Computed values

When Ag on In's site in bixbyite In2O3 (space group Ia-3) (on the 24d site with 6 O neighbours at a mean 2.19 Å) is calculated with DFT-HSE06 (remark: a charge may not be stable; the carriers may be the host's own), the most positive stable charge is 2 e.